Q: What does HSE06 give for CuPd2F6 (space group C2/c)?
A: The size of the largest magnetic moment inside any copper atomic sphere is 0.78 μB.

Q: What does r2SCAN give for Ca3Pd7P2 (space group Cmmm)?
A: The imaginary part of the dielectric constant due to interband transitions at 0.5 eV is 69, the imaginary part of the dielectric constant due to interband transitions at 0.75 eV is 38, the imaginary part of the dielectric constant due to interband transitions at 1 eV is 27, the imaginary part of the dielectric constant due to interband transitions at 1.25 eV is 17, the imaginary part of the dielectric constant due to interband transitions at 1.5 eV is 20 and the imaginary part of the dielectric constant due to interband transitions at 2 eV is 17.